Simulation summary

1. Cr₉Hf₂Sc (#166): MACE-MPA-0 (machine-learned potential) C44 64.42 GPa, Poisson's ratio (Hill) 0.337, aggregate compressional wave velocity VP 5.907 km/s, transverse acoustic velocity vT in polycrystalline form 2.928 km/s, Debye temperature derived from elastic moduli 401.7 K
2. CoLiN (#31): PBEsol V/N 9.3 Å^3/atom
3. Sn₂BiAuCu (#156): PBEsol lowest ω_opt(Γ) (< 0 if imaginary) 51.73 cm-1
4. PtHfSr₂O₆ (#12), under an applied pressure of 20 GPa: PBEsol (remark: doubtful) hole effective mass mh* harmonically averaged over directions 3.368 m_e
5. Al₄InAsPSb₃ (#1): PET-OMAD-S+D3(BJ) (machine-learned potential) V/N 25.8 Å^3/atom
6. ZnN₆ (#5), (001) in-plane biaxial strain of -2%: PBEsol hole effective mass mh* harmonically averaged over directions 1.631 m_e, strain-induced change in total energy 2.121 meV per atom, half-trace of the in-plane stress tensor (compression negative) -0.955 GPa
7. GeBi₂Sb₂Te₇ (#164), under uniaxial strain of -2.25% in the [11-20] direction: rev-vdW-DF2 calculated band-gap energy 0.20 eV
8. TiZrMoSe₆ (#8): r2SCAN+rVV10 theoretical density 5.856 g/cm^3, average nearest-neighbour interatomic distance 2.569 Å, unit-cell parameter a 18.45 Å, unit cell dimension b 3.537 Å, c-axis lattice parameter 6.161 Å, conventional-cell β 90.07 degrees
9. Au₃Ge (#44): r2SCAN (remark: without LO-TO splitting) highest optical phonon frequency at Γ 199 cm-1
10. Cu2CdPbTe4 (I-42m): AM05 V/N 31.3 Å^3/atom
11. GaZn₂AgO₄ (#42): r2SCAN calculated band-gap energy 0.42 eV
12. Sc₆AsP₂Sb₃ (#12), (010) in-plane biaxial strain of -1.5%: PBEsol DOS within ~0.4 eV of EF 0.263 states/eV per atom, strain-induced change in total energy 4.651 meV per atom, half-trace of the in-plane stress tensor (compression negative) -2.427 GPa